First-principles data

We ran r2SCAN+rVV10 on tetragonal (P42/nmc) ZrO2 with Ge on 3.12% of the cation sites and Ce on 3.12% of the cation sites (stress-free, one quasi-random Zr30GeCeO64 cell) and found that its effective coordination number of Ge is 4.0, its average first-shell bond length of Ge is 1.792 Å, its effective coordination number of Zr is 6.7, its average first-shell bond length of Zr is 2.154 Å, its effective coordination number of Ce is 7.7 and its average first-shell bond length of Ce is 2.296 Å.